| crystal | space group | case | method | relative volume variation [%] |
|---|---|---|---|---|
| tetragonal Co4 Fe7 Ni3 | P4/mmm, No. 123 | at 8 GPa | DFT (PBEsol) | -3.439 |
| 1T-PtSe2 | P-3m1 | at 1 GPa | PBE+D3(BJ) | -1.493 |
| trigonal Si3 Sn1 | P3m1, No. 156 | at 6 GPa | DFT (r2SCAN) | -6.699 |
| rutile-type calcium bromide | P4_2/mnm, No. 136 | at 2 GPa | DFT (r2SCAN) | -5.787 |
| tetragonal Hg2 P2 Pb1 | P-4m2, No. 115 | at 1.5 GPa | DFT (PBE) | -2.583 |
| hexagonal dihafnium sulfide (Hf2S) | P6_3/mmc, No. 194 | at 12 GPa | DFT (PBE) | -7.457 |
| rhombohedral Bi1 P1 Si1 Zn1 | R3m, No. 160 | at 2 GPa | DFT (PBE) | -3.856 |
| tetragonal Al2 Lu1 O6 Y1 | P4/mmm, No. 123 | at 8 GPa | DFT (PBEsol) | -3.355 |
| β-GaSe | P63/mmc | at 1 GPa | PBE+D3(BJ) | -3.058 |
| tetragonal Cl5 K4 Na1 | I4/m, No. 87 | at 2 GPa | DFT (PBE) | -8.727 |
| hexagonal Se1 Sn1 Te1 | P6_3mc, No. 186 | at 1 GPa | PBE+D3(BJ) | -1.898 |
| rhombohedral Al1 Ga1 N2 | R-3m, No. 166 | at 6 GPa | DFT (PBEsol) | -2.281 |
| Ga2PAs | P3m1 | at 1.5 GPa | DFT (PBEsol) | -1.845 |
| tetragonal Ge2 Ni2 Sr1 | I4/mmm, No. 139 | at 6 GPa | DFT (PBE) | -6.587 |
| wurtzite zinc oxide | - | at 5 GPa | DFT (PBE) | -3.501 |
| trigonal Mn1 Sb2 W1 | P-3m1, No. 164 | at 1.5 GPa | DFT (PBE) | -1.802 |